α-cristobalite SiO2(101) with 4.9 single silanols per nm², reaction O-SiH2(NMe2)* + NH3 → O-SiH2(NH2)* + HNMe2 (co-reactant's ligand exchange; following O-H* + SiH2(NMe2)2 → O-SiH2(NMe2)* + HNMe2; the grafted Si is bonded to one O of the surface), 1.63 nm² cell by HSE06-D3(BJ)//r²SCAN+rVV10 with a CCSD(T) cluster correction (remark: r2SCAN+rVV10 missed its lab check on barriers; a higher saddle may lie on the way) => forward barrier from the adsorbed state 0.81 eV, energy of the transition state with respect to the infinitely separated reactants 0.24 eV, E_a,rev (from adsorbed products) 0.51 eV, overall activation energy (maximum energy increase from any state to any later state, including desorption) 0.81 eV